Computed values

DFT (PBEsol) run on MnCoAs4 in P2/m, #10 finished: density of states N(E) averaged over approximately EF ± 0.2 eV = 0.420 states/eV per atom, spin polarization near the Fermi level = -59.11 %, largest local spin magnetic moment μ_spin = 0.619 Bohr magnetons
DFT (PBE) run on TaC (tantalum carbide) in P6_3/mmc, #194, started as wurtzite finished: density of states N(E) averaged over approximately EF ± 0.2 eV = 0.433 states/eV per atom
revTPSS run on KCuNbN2 in P-4m2, #115, +1.6% biaxial strain in the (100) plane finished: density of states N(E) averaged over approximately EF ± 0.2 eV = 0.534 states/eV per atom
DFT (PBEsol) run on Ta2Sn in P63/mmc finished: density of states N(E) averaged over approximately EF ± 0.2 eV = 0.825 states/eV per atom
DFT-LDA run on Rb4Cd2CS2 in P4/mmm finished: density of states N(E) averaged over approximately EF ± 0.2 eV = 0.650 states/eV per atom
DFT (PBEsol) run on HfTaGeO6 in Imm2, at 10 GPa finished: density of states N(E) averaged over approximately EF ± 0.2 eV = 0.094 states/eV per atom
DFT (PBE) run on Ca2BiNbO6 in P4/mmm, #123 (remark: doubtful) finished: density of states N(E) averaged over approximately EF ± 0.2 eV = 0.131 states/eV per atom
DFT (PBE) run on SbGaAl2N4 in P3m1, #156 finished: density of states N(E) averaged over approximately EF ± 0.2 eV = 0.437 states/eV per atom
DFT (PBE) run on MnFePt6 in Fm-3m, #225 finished: density of states N(E) averaged over approximately EF ± 0.2 eV = 0.840 states/eV per atom, spin polarization near the Fermi level = -1.03 %, largest local spin magnetic moment μ_spin = 3.728 Bohr magnetons
DFT (PBE) run on AgCd2AlO4 in P2/m, #10 (remark: doubtful) finished: density of states N(E) averaged over approximately EF ± 0.2 eV = 0.040 states/eV per atom
vdW-DF run on Ti2W2IrCu3 in I4mm, #107 finished: density of states N(E) averaged over approximately EF ± 0.2 eV = 0.792 states/eV per atom
LDA (VWN) run on L12 Pt3Sn in Pm-3m, at 2 GPa finished: density of states N(E) averaged over approximately EF ± 0.2 eV = 0.296 states/eV per atom, average band velocity magnitude at EF = 3.120 10⁵ m/s
DFT (PBEsol) run on LaVO3 (lanthanum vanadite) in Pm-3m, #221 (remark: not the ground state) finished: density of states N(E) averaged over approximately EF ± 0.2 eV = 0.554 states/eV per atom, spin polarization near the Fermi level = 23.22 %
DFT (r2SCAN) run on TaNbMo2C2 in P3m1, #156 finished: density of states N(E) averaged over approximately EF ± 0.2 eV = 0.353 states/eV per atom
optB86b-vdW run on CuPt-ordered InGaSb2 in R3m finished: density of states N(E) averaged over approximately EF ± 0.2 eV = 0.019 states/eV per atom
vdW-DF-cx run on AgAuB2C2 in P-3m1, #164, -1% biaxial strain in the (0001) plane finished: density of states N(E) averaged over approximately EF ± 0.2 eV = 0.244 states/eV per atom